First-principles data

Formula; System; Method; Remark; Result
2-atom Mo nucleus on a Ti(0001) substrate; most stable structure located, not reacted with the substrate; RPBE; "the same calculation in r2SCAN+rVV10 missed its lab check; the slab's magnetism may be an artefact"; "binding energy per atom against isolated adatoms (positive if bound) 0.38 eV; energy to detach one atom as an isolated adatom 0.77 eV; energy per atom relative to the bulk metal 1.08 eV; binding energy per atom against free atoms (positive if bound) 4.57 eV"
am-In₂O₃; "O atom (bonded to 4 In; 2.95 Å from the defect) at interstitial H (charge -1; as a hydroxyl; nearest metals In at 2.7 Å, In at 2.7 Å, In at 2.8 Å, In at 3.0 Å and In at 3.1 Å)"; r²SCAN; "such values missed their lab check; a learned potential made the glass; it may ionize in a larger cell; metals trap two of the electrons, and in HSE06 such forms are almost never as stable as charge +1"; "quadrupole coupling C_Q of ¹⁷O -2.72 MHz; field-gradient asymmetry η 0.40"
bare (110)-oriented molybdenum surface; N atom (bonded to H and 2 C, and to Mo of the surface) of intact adsorbed imidazole, surface concentration Γ = 0.89 nm⁻²; r2SCAN ΔSCF on r2SCAN+rVV10 geometries; not checked against measurements; "core-level N 1s binding-energy shift (relative to N bonded to H and 2 C in gaseous imidazole, after adding the adsorbate-free surface's work function) -2.37 eV; initial-state part of the N 1s shift (relative to N bonded to H and 2 C in gaseous imidazole, after adding the adsorbate-free surface's work function) 0.76 eV; final-state (screening) part of the N 1s shift (relative to N bonded to H and 2 C in gaseous imidazole, after adding the adsorbate-free surface's work function) -3.13 eV"
gaseous SnH2(NMe2); name: (dimethylamido)dihydridotin; ωB97X-D3(BJ); -; "Sn-H distance (center to ligand) 1.726 Å; Sn-N distance 2.027 Å; H-Sn-H angle 110 degrees; H-Sn-N angle 103 degrees"
gas-phase reaction HfH4 + H2S → HfH3(SH) + H2; -; transition-state theory on PBE0-D3(BJ); "not checked against measurements; the reactants first form a complex; the barrier from the reactants' complex may be much higher; at the collision or kT/h limit"; "log10 of the rate per molecule in s⁻¹ under 100 Pa of the co-reactant (200 °C) 6.9; log10 of the rate per molecule in s⁻¹ under 100 Pa of the co-reactant (300 °C) 6.8; log10 of the rate per molecule in s⁻¹ under 100 Pa of the co-reactant (400 °C) 6.8"
the aqueous cleavage of the Si-Si bond of Si(SiH3)(OH)2-SiH3 (a cluster model of silicon) by HF with acetic acid; 3 further explicit waters, etchant at 1 mol/L, its parts already together, an alternative to the lowest path found, associative path; PBE0-D3(BJ)/SMD//B3LYP-D4; this method missed its lab check; Gibbs energy barrier at 25 °C (largest rise from the reactants or any minimum reached first) 79.1 kJ/mol
elementary step CH₂C(O)CHCHCHC* + * → CH₂C(O)CCHCHC* + H* on Rh(211); -; optB88-vdW//rev-vdW-DF2; the same calculation in rev-vdW-DF2 missed its lab check; activation barrier from the adsorbed reactant 0.96 eV
Ta((CH3)3CN)(NH) adsorbed on N-terminated ε-TaN(10-11); -; rev-vdW-DF2; this method missed its lab check; formation energy (against Ta(s), CH4(g), NH3(g) and H2(g)) 0.08 eV
SiO₂(101) (α-cristobalite, single SiOH: 4.9 nm⁻²); "N atom (in C2H6NSi; bonded to 2 C and Si; accepting an H bond from O) of the adsorbed product of the step O-SiH(NMe2)2* → O-SiH(NMeCH2)* + HNMe2 (earlier: SiH(NMe2)3 binds at O-H and loses NMe2 as HNMe2), surface concentration Γ = 0.61 nm⁻²"; HSE06 ΔSCF on r2SCAN+rVV10 geometries; "its lab check passed, but had no case like this; the product may have lower forms"; core-level N 1s binding energy (from the vacuum level of the adsorbate-free surface, calibrated to one measured line) 404.48 eV
scandium-doped wurtzite GaN (41.7% of cation sites); (0001) film, -1% biaxial strain, Ga₂₈Sc₂₀N₄₈ SQS cell, homogeneous polarization switching via the h-BN-like structure; DFT-LDA; "the same calculation in r2SCAN+rVV10 missed its lab check; real films switch at far lower fields"; "intrinsic coercive field from the path's steepest slope (forward) 24.2 MV/cm; intrinsic coercive field from the path's steepest slope (backward) 24.0 MV/cm"
reaction SiCl2* → SiCl* + Cl* on Ni/Si-terminated NiSi(111) precovered with 3.5 Cl per nm²; periodic surface cell of 1.16 square nanometres; optB88-vdW//rev-vdW-DF2; "the same calculation in rev-vdW-DF2 missed its lab check on clean surfaces' barriers; the saddle has no imaginary mode on a rigid slab; the surface itself rearranges; the layer rearranges into a higher form than its reference, and a lower one may exist; any barrier to entering the layer is left out"; energy of the transition state relative to the gas-phase reactant -1.35 eV
gas-phase dissociation MoCl3(OEt) → MoCl2(OEt) + Cl; -; PBE0-D3(BJ)//ωB97X-D3(BJ); not checked against measurements; bond dissociation energy at 0 K 3.40 eV